At the DFT-r2SCAN level, Zr2InGa2 (P4/mbm) shows an atomic volume of 19.4 A^3/atom.
At the DFT-r2SCAN level, trigonal AuCuGa2Hf2 (P3m1) shows an electronic density of states at the Fermi level N(E_F) of 0.24 per eV per atom.
According to DFT-r2SCAN, rhombohedral F6OsRa (R-3m) has an average QTAIM atomic volume of Ra of 26.5 Å^3, an average QTAIM atomic volume of Os of 11.8 Å^3 and an average QTAIM atomic volume of F of 14.4 Å^3.
According to r²SCAN+rVV10, rhombohedral barium orthothiophosphate (R-3m) has an electron effective mass m* of 0.44 m_0.
At the r²SCAN+rVV10 shifted to the HSE06 gap level, tetragonal Br2Cs2F4Sn (I4/mmm) shows an ordinary refractive index at 589 nm of 1.63 and a refractive index n in the crystallographic c direction at λ = 589 nm of 1.75.
At the DFT-r2SCAN level, tetragonal CoMgPd6 (P4/mmm) shows an ε_2 at 3 eV excluding the intraband (Drude) term of 12 and an ε_2 at 5 eV excluding the intraband (Drude) term of 5.2.
At the DFT-r2SCAN level, tetragonal Ga12Mg3Pd (P4/mmm) shows a CIELAB lightness L* of 94, an a* coordinate in CIELAB color space of 1, a b* coordinate in CIELAB colour space of 1 and a metric chroma C*_ab of 1.
At the DFT-HSE06 level, monoclinic Na2O4Ru (P21/c) shows a largest unsigned sphere-projected magnetic moment among ruthenium sites of 0.87 μB and a largest unsigned sphere-projected magnetic moment among oxygen sites of 0.19 μB.